{"compound": "fluorinated monoclinic ZrO2(-111), with 18.0 F per nm²", "system": "reaction Zr(NMe2)3* + F* + Ga(NMe2)3(g) → Zr(NMe2)4* + GaF(NMe2)2(g) at a top Zr atom (originally bonded to 6 F; already out on the surface, 6.4 Å from its lattice site), in a rebuilt form of the surface, 1.33 nm² cell", "method": "HSE06-D3(BJ)//r2SCAN+rVV10", "remark": "not checked against measurements; includes a rearrangement of the surface; the surface has many rebuilt forms, and lower ones may exist; the surface is metastable, as it has a lower form", "reaction energy of the ligand's uptake [eV]": 0.13}